Relaxed structures from a DFT study of a free-standing (101) film of 6 cation layers cut from polar orthorhombic (Pmn21) HfO2; indexed on a 3.4 × 5.1 × 3.8 Å cell, with 2 H2O taken up on each face per 26 Å² cell, faces named by its polarization as cut

They can include metastable forms, forms that only their symmetry keeps from distorting, and reference structures, such as a clean host or a free molecule. Many lattices were held, and may come from another functional. Learned potentials proposed many of the starting structures, and made any amorphous part.

A film (8 H, 12 Hf and 28 O atoms), relaxed in r2SCAN+rVV10:
48
Lattice="5.0933 0 0 0 5.1313 0 0 0 30.7" pbc="T T F"
H 1.166 0.335 6.996
H 3.713 4.752 6.997
O 0.364 0.397 7.532
O 2.91 4.69 7.533
H 2.799 1.117 7.874
H 0.253 3.969 7.873
O 2.478 1.919 8.375
O 5.024 3.167 8.376
Hf 0.589 1.434 9.276
Hf 3.136 3.652 9.276
O 4.359 0.052 10.193
O 1.812 5.034 10.193
O 4.339 2.511 10.663
O 1.792 2.575 10.663
Hf 3.06 1.091 11.586
Hf 0.514 3.996 11.586
O 1.19 0.603 12.545
O 3.737 4.484 12.545
O 3.733 1.917 13.319
O 1.186 3.171 13.319
Hf 0.509 1.429 14.279
Hf 3.056 3.659 14.28
O 4.33 0.036 15.237
O 1.783 5.053 15.237
O 1.785 2.484 15.658
O 4.332 2.605 15.657
Hf 3.066 1.098 16.616
Hf 0.519 3.992 16.616
O 1.221 0.591 17.592
O 3.768 4.5 17.592
O 3.772 1.931 18.334
O 1.225 3.16 18.335
Hf 0.531 1.421 19.311
Hf 3.078 3.672 19.311
O 4.36 0.016 20.273
O 1.813 5.077 20.273
O 1.802 2.509 20.687
O 4.349 2.584 20.687
Hf 3.084 1.132 21.639
Hf 0.537 3.961 21.639
O 1.179 0.625 22.525
O 3.726 4.47 22.526
O 3.342 1.923 23.45
O 0.796 3.169 23.45
H 1.039 0.805 23.458
H 3.59 4.297 23.462
H 4.221 2.261 23.704
H 1.675 2.833 23.704

A film (8 H, 12 Hf and 28 O atoms), relaxed in r2SCAN+rVV10:
48
Lattice="5.0933 0 0 0 5.1313 0 0 0 30.8" pbc="T T F"
H 1.045 0.206 7.019
H 3.592 4.917 7.019
O 0.249 0.652 7.359
H 2.686 1.693 7.407
H 0.14 3.429 7.406
O 2.796 4.471 7.359
O 2.516 1.893 8.331
O 5.062 3.23 8.33
Hf 0.569 1.413 9.183
Hf 3.116 3.709 9.183
O 4.338 0.07 10.122
O 1.792 5.052 10.121
O 4.356 2.535 10.55
O 1.81 2.588 10.55
Hf 3.058 1.121 11.498
Hf 0.511 4.001 11.499
O 1.196 0.617 12.463
O 3.743 4.506 12.463
O 3.74 1.942 13.223
O 1.193 3.181 13.223
Hf 0.502 1.441 14.19
Hf 3.048 3.681 14.19
O 4.317 0.061 15.159
O 1.77 5.062 15.159
O 1.774 2.49 15.563
O 4.32 2.633 15.563
Hf 3.058 1.12 16.532
Hf 0.511 4.002 16.532
O 1.267 0.573 17.55
O 3.814 4.55 17.55
O 3.765 1.967 18.22
O 1.219 3.155 18.22
Hf 0.459 1.407 19.212
Hf 3.006 3.714 19.213
O 4.354 0.118 20.312
O 1.807 5.003 20.312
O 1.693 2.398 20.543
O 4.24 2.722 20.543
Hf 3.055 1.219 21.656
Hf 0.508 3.903 21.656
O 1.414 0.384 22.748
O 3.961 4.737 22.747
O 4.681 2.171 22.878
O 2.134 2.95 22.878
H 0.715 1.06 22.951
H 3.261 4.061 22.95
H 4.412 2.357 23.781
H 1.866 2.764 23.781

A film (8 H, 12 Hf and 28 O atoms), relaxed in r2SCAN+rVV10:
48
Lattice="5.0933 0 0 0 5.1313 0 0 0 30.7" pbc="T T F"
H 1.637 0.282 7.008
H 4.184 4.84 7.008
O 0.759 0.62 7.263
H 3.556 1.737 7.259
H 1.009 3.383 7.259
O 3.306 4.502 7.263
O 3.692 1.915 8.194
O 1.146 3.206 8.193
Hf 0.508 1.41 9.077
Hf 3.055 3.712 9.076
O 4.321 0.033 10.029
O 1.775 5.089 10.03
O 1.787 2.524 10.443
O 4.334 2.598 10.442
Hf 3.055 1.123 11.405
Hf 0.508 4 11.405
O 1.21 0.606 12.385
O 3.757 4.517 12.385
O 3.753 1.951 13.121
O 1.206 3.172 13.121
Hf 0.503 1.44 14.099
Hf 3.05 3.683 14.099
O 4.317 0.065 15.071
O 1.77 5.058 15.071
O 1.772 2.488 15.471
O 4.319 2.636 15.47
Hf 3.058 1.122 16.443
Hf 0.511 4.002 16.443
O 1.268 0.572 17.462
O 3.815 4.552 17.462
O 3.768 1.97 18.129
O 1.221 3.154 18.13
Hf 0.46 1.408 19.123
Hf 3.007 3.716 19.123
O 4.354 0.12 20.223
O 1.807 5.004 20.223
O 1.693 2.4 20.453
O 4.24 2.724 20.454
Hf 3.055 1.22 21.567
Hf 0.508 3.904 21.567
O 1.414 0.385 22.659
O 3.961 4.739 22.659
O 4.681 2.173 22.789
O 2.134 2.952 22.788
H 0.715 1.061 22.862
H 3.262 4.063 22.861
H 4.412 2.358 23.692
H 1.866 2.766 23.692

A film (8 H, 12 Hf and 28 O atoms), relaxed in r2SCAN+rVV10:
48
Lattice="5.0933 0 0 0 5.1313 0 0 0 30.7" pbc="T T F"
H 4.948 0.287 7.005
H 2.4 4.847 7.006
O 0.671 0.362 7.52
O 3.218 4.772 7.52
H 3.39 1.182 7.829
H 0.843 3.951 7.829
O 3.735 1.993 8.304
O 1.188 3.14 8.304
Hf 0.488 1.449 9.242
Hf 3.034 3.685 9.242
O 4.307 0.035 10.178
O 1.76 5.098 10.178
O 1.826 2.539 10.628
O 4.373 2.595 10.628
Hf 3.066 1.118 11.571
Hf 0.52 4.015 11.571
O 1.219 0.618 12.547
O 3.766 4.516 12.547
O 3.758 1.951 13.291
O 1.211 3.183 13.291
Hf 0.515 1.45 14.265
Hf 3.062 3.684 14.265
O 4.331 0.064 15.228
O 1.784 5.07 15.228
O 1.784 2.504 15.642
O 4.33 2.63 15.642
Hf 3.063 1.12 16.604
Hf 0.517 4.014 16.604
O 1.217 0.613 17.581
O 3.764 4.522 17.581
O 3.765 1.955 18.322
O 1.218 3.181 18.322
Hf 0.521 1.441 19.299
Hf 3.068 3.694 19.3
O 4.348 0.038 20.262
O 1.801 5.098 20.262
O 1.789 2.531 20.675
O 4.336 2.605 20.675
Hf 3.069 1.153 21.628
Hf 0.523 3.983 21.628
O 1.162 0.647 22.513
O 3.709 4.49 22.513
H 1.026 0.824 23.447
O 3.322 1.944 23.44
O 0.775 3.191 23.44
H 3.573 4.314 23.448
H 4.2 2.282 23.695
H 1.653 2.854 23.695
